BaNi2Cu3 in Cmcm was studied in DFT-r2SCAN, where its mean Bader basin volume (Ba) equals 24.9 Å³, its mean Bader basin volume (Ni) equals 14.2 Å³ and its mean Bader basin volume (Cu) equals 15.1 Å³. Within DFT-r2SCAN, Sc6Ru5Pt in #65 is found to have a mean Bader basin volume (Sc) of 9.9 Å³, a mean Bader basin volume (Ru) of 22.5 Å³ and a mean Bader basin volume (Pt) of 24.9 Å³.